Q: What does r2SCAN+rVV10 give for tetragonal PdBi₂ [I4/mmm, no. 139]?
A: The bulk modulus B_0 is 62 GPa.

Task: estimate the r2SCAN+U+rVV10 result for triclinic CaMn₂Si₄O₁₂ [P1̄, no. 2].
Answer: bulk modulus B_0 78 GPa

Q: What does r²SCAN give for tetragonal BaNb₂O₃ [I4/mmm, no. 139]?
A: The bulk modulus B_0 is 162 GPa.

Task: estimate the r2SCAN+rVV10 result for β-MoSi₂.
Answer: bulk modulus B_0 225 GPa
In experiments on MoSi2 (tetragonal, I4/mmm), the bulk modulus is 188.7 GPa (298 K, about 95% dense, 5.966 g/cc).

Task: estimate the r2SCAN+rVV10 result for cubic Rh₃In₃Bi₄ [Im3̄m, no. 229].
Answer: bulk modulus B_0 98 GPa

Q: What does GGA-PBEsol give for orthorhombic Ho₂Pt [Pnma, no. 62]?
A: The bulk modulus B_0 is 80 GPa.

Task: estimate the r²SCAN result for monoclinic Sc₅Ti₄N₇ [Cm, no. 8].
Answer: bulk modulus B_0 197 GPa

Q: What does r2SCAN+rVV10 give for tetragonal Mg₂SnSiAs₄ [I4̄, no. 82]?
A: The bulk modulus B_0 is 61 GPa.

Q: What does r2SCAN+rVV10 give for hexagonal Cd [P6₃/mmc, no. 194]?
A: The bulk modulus B_0 is 56 GPa.
In experiments on Cd (hexagonal close-packed, P63/mmc), the bulk modulus is 46.74 GPa.

Task: estimate the r²SCAN result for monoclinic Ca₃MgTe₄O₁₆ [P2, no. 3].
Answer: bulk modulus B_0 97 GPa

Task: estimate the r²SCAN result for triclinic CuZn₁₄Ga₃Al₆TaV₇N₃₂ [P1, no. 1].
Answer: bulk modulus B_0 180 GPa

Q: What does GGA-PBEsol give for cubic Ca₂Rh₆B [Fm3̄m, no. 225]?
A: The bulk modulus B_0 is 172 GPa.

Q: What does r²SCAN give for orthorhombic Ac₃AlSe₆ [Cmc2₁, no. 36]?
A: The bulk modulus B_0 is 48 GPa.

Q: What does r2SCAN+rVV10 give for CdAl3SnAs5 [P1]?
A: The bulk modulus B_0 is 69 GPa.

Q: What does r2SCAN+rVV10 give for AlVSi7O18 [P1]?
A: The bulk modulus B_0 is 37 GPa.

Task: estimate the r2SCAN+U result for triclinic Sr₁₆Co₇PdMo₈O₄₈ [P1̄, no. 2].
Answer: bulk modulus B_0 143 GPa

Q: What does r²SCAN give for orthorhombic LuY₄Co₄Al₃ [Cmcm, no. 63]?
A: The bulk modulus B_0 is 79 GPa.

Q: What does r²SCAN give for Hf3ZrO8 [P1]?
A: The bulk modulus B_0 is 202 GPa.

Q: What does r2SCAN+rVV10 give for cubic Na₃AsTe₃ [P2₁3, no. 198]?
A: The bulk modulus B_0 is 18 GPa.

Task: estimate the r²SCAN result for Hf6BiTe [P4/mmm].
Answer: bulk modulus B_0 115 GPa

Task: estimate the r²SCAN result for Al2Si2O7 [P-1].
Answer: bulk modulus B_0 264 GPa

Q: What does r²SCAN give for DyPaO4 [P42/mmc]?
A: The bulk modulus B_0 is 215 GPa.

Q: What does r2SCAN+rVV10 give for orthorhombic BiSbO₃ [Pnma, no. 62]?
A: The bulk modulus B_0 is 34 GPa.

Task: estimate the r²SCAN result for Ni3In6Te [Fmm2].
Answer: bulk modulus B_0 84 GPa